First-principles data

Compound, Space group, System, Method, Calculated smallest direct gap [eV]
BeCdSi2As4, I-4, -0.75% uniaxial strain along [001], mBJ, 1.784
PbNb₂O₆, No. 12, "ε_biax = +3% in the (001) plane, all other strains zero", TM, 3.126